{"compound": "Ba2Ca2Zn", "space_group": "I4/mmm", "method": "r2SCAN+rVV10", "maximum on-site magnetic moment [μ_B]": 0.08, "magnetization [T]": 0.02, "modulus of the electron spin polarization P(E_F) [%]": 13}
{"compound": "cerium zirconate", "space_group": "No. 227", "method": "DFT (r2SCAN)", "remark": "the magnetic order is undecided", "maximum on-site magnetic moment [μ_B]": 0.93, "magnetization [T]": 0.15, "energetic preference for ferromagnetism over the lowest-lying alternative ordering [meV per magnetic atom]": 0.0}
{"compound": "manganese zinc nitride Mn2ZnN", "space_group": "No. 63", "method": "DFT (r2SCAN)", "maximum on-site magnetic moment [μ_B]": 3.06, "energetic preference for ferromagnetism over the lowest-lying alternative ordering [meV per magnetic atom]": -252}
{"compound": "calcium magnesium iron oxide CaMg14FeO16", "space_group": "No. 47", "method": "r2SCAN+U+rVV10", "maximum on-site magnetic moment [μ_B]": 3.36, "magnetization [T]": 0.00, "energetic preference for ferromagnetism over the lowest-lying alternative ordering [meV per magnetic atom]": -32}